We ran N12 on VCuZn2 [P4/mmm] (remark: not the ground state) and found that its enthalpy of formation is 0.08 eV atom⁻¹.

When Sn3Se5Te [R3] is calculated with SevenNet-l3i5 (machine-learned potential) (remark: doubtful: it includes the strain energy of another functional's geometry), the enthalpy of formation is -0.29 eV atom⁻¹.

We ran GGA-PBEsol on BeZn4Te5 [I-4] and found that its enthalpy of formation is -0.39 eV atom⁻¹.

We ran optB88-vdW on tetragonal Al4NiPtRu2 [P4mm] and found that its enthalpy of formation is -0.76 eV atom⁻¹.

When Mg3CoAu2 [P4/mmm] is calculated with PET-OMat-S (machine-learned potential), the enthalpy of formation is -0.33 eV atom⁻¹.

When orthorhombic Sc5SeS4 [Immm] is calculated with HSE, the enthalpy of formation is -1.96 eV atom⁻¹.

We ran LDA on triclinic C10H34N4Na2O22P4 [P-1] (remark: doubtful: it includes the strain energy of another functional's geometry) and found that its enthalpy of formation is -1.14 eV atom⁻¹.

When tetragonal LaHg5Sr4 [P4/mmm] is calculated with HSE, the enthalpy of formation is -0.55 eV atom⁻¹.